First-principles data

| Crystal | Space group | Case | Theory | Remark | Result |
|---|---|---|---|---|---|
| orthorhombic Ga1 O6 Y3 | Cmc21 | - | r²SCAN | - | highest mode slope 3.5 cm-1/GPa; highest mode Gruneisen parameter 0.77; least Gruneisen parameter of modes from 50 cm-1 0.2; bulk modulus 149 GPa |
| tetragonal Pt1 Ru1 Sb2 Zr2 | I-42d | - | r²SCAN+SOC | The undoped crystal's own electrons and holes change the coefficient by 10 μV/K or more up to 10¹⁸ per cm³ at 900 K, and the second set's often at heavier doping and lower temperature too. Those values hang on the gap, and on giving electrons and holes the same relaxation time. HSE06 gives these bands a gap of 1.59 eV | undoped carriers of each sign (600 K) 5.4e+14 per cm³; undoped carriers of each sign (900 K) 1e+17 per cm³ |
| orthorhombic Ba1 La2 O4 | Cmcm | for T = 300 K | r²SCAN | - | median free path (heat carriers) 9.8 nm; median speed (heat carriers) 2.4 km/s; median lifetime (heat carriers) 4.4 ps |
| monoclinic Ga1 In1 Se2 Te2 Zn1 | C2 | - | r²SCAN | - | powder d 52.6 pm/V; largest d with pump and harmonic polarised alike 85.7 pm/V; Miller ratio 0.167 pm/V |
| beta-InSe | - | hole-type charge carriers | PBEsol on HSE06 bands+SOC | - | drift mobility at 300 K (a) 37 cm²/(V s); drift mobility at 300 K (c) 280 cm²/(V s) |
| monoclinic Cd2 I1 P3 | C2/c | - | HSE06 | - | electronic permittivity 8.61; refractive index 2.93; birefringence 0.008; reflectance below the gap 0.242; electronic polarisability 24.9 Å³ per formula unit |
| cubic Ge3 O12 Sr3 Y2 | Ia-3d | for T = 600 K | r²SCAN | - | frequency below which heat is carried (50%) 52 cm-1; frequency below which heat is carried (90%) 159 cm-1 |
| AgBiMo2O8 | I-4m2 | electrons | HSE06+SOC | - | Seebeck coefficient at 300 K (doping 1e+18 per cm³) -609 μV/K; Seebeck coefficient at 300 K (doping 1e+19 per cm³) -412 μV/K; Seebeck coefficient at 300 K (doping 1e+20 per cm³) -225 μV/K; Seebeck coefficient at 300 K (doping 1e+21 per cm³) -84 μV/K |
| La5Ta2O12 | C2/m | - | r²SCAN | without LO-TO splitting | highest zone-center phonon frequency 725 cm⁻¹ |
| Y2Se2S | Cmcm | - | r²SCAN+SOC | The undoped crystal's own electrons and holes change the coefficient by 10 μV/K or more up to 10¹⁸ per cm³ at 900 K, and the second set's often at heavier doping and lower temperature too. Those values hang on the gap, and on giving electrons and holes the same relaxation time. r2SCAN usually makes a gap too narrow. HSE06 gives these bands a gap of 1.27 eV | undoped Seebeck coefficient with scattering by density of states (600 K) -130 μV/K; undoped Seebeck coefficient with scattering by density of states (900 K) -143 μV/K |
| cubic Bi13 O20 | I23 | - | r²SCAN and HSE06 | signs depend on the cell's orientation | piezoelectric stress coefficient (e14) -0.82 C/m² |
| alpha-Ta5Si3 | - | - | PBEsol+SOC | - | phonon energy below which half of the resistivity at 77 K lies 15 meV |